First-principles data

formula & case & method & remark & energy relative to 0.75 perovskite BaTiO3 + 0.25 perovskite PbTiO3 [meV per formula unit] \\
\hline
perovskite BaTiO3 with 2 Pb for Ba in 8 formula units & one quasi-random cell, stress-free & r²SCAN+rVV10 & not checked against measurements & 16.0 \\